## CaTiO2Te [P3m1]
MACE-MPA-0 (machine-learned potential) results
E_form: -2.3 eV/atom

## HfW [P4/mmm, no. 123]
PBEsol results
E_form: 0.3 eV/atom

## Hg4ZnSeTe4 [R3m]
PBEsol results
E_form: -0.2 eV/atom

## CdHg3SeTe3 [P4/mmm, no. 123]
LDA results
remark: doubtful: it includes the strain energy of another functional's geometry
E_form: -0.1 eV/atom

## WTi2Se6 [C2/m]
r2SCAN+rVV10 results
E_form: -1.0 eV/atom

## Cu2AlGaO4 [P-3m1]
PBE results
E_form: -1.7 eV/atom

## wolframite-type ScTaO4
SCAN results
remark: doubtful: it includes the strain energy of another functional's geometry
E_form: -3.5 eV/atom

## ScGaN2 [P3m1, no. 156]
RPBE results
remark: doubtful: it includes the strain energy of another functional's geometry
E_form: -0.8 eV/atom

## LaScGa2O6 [I-42m, no. 121]
r²SCAN results
E_form: -2.8 eV/atom

## Ni3Al4 [C2/m]
PBE results
E_form: -0.4 eV/atom

## MoSiC2 [P3m1, no. 156]
RPBE results
remark: doubtful: it includes the strain energy of another functional's geometry
E_form: 0.2 eV/atom

## ZrMoSi4 [P2, no. 3]
r²SCAN results
E_form: -0.4 eV/atom

## SnMoTe4 [P2/m, no. 10]
PET-OMat-S (machine-learned potential) results
remark: doubtful: it includes the strain energy of another functional's geometry
E_form: -0.1 eV/atom

## Sn6SiC5 [Cm, no. 8]
LDA results
remark: doubtful: it includes the strain energy of another functional's geometry
E_form: 0.9 eV/atom

## InGaN2 [P3m1, no. 156]
PET-OMat-S+D3(BJ) (machine-learned potential) results
E_form: -0.3 eV/atom

## CaPb3Se2S2 [P4/mmm, no. 123]
PBEsol results
E_form: -0.9 eV/atom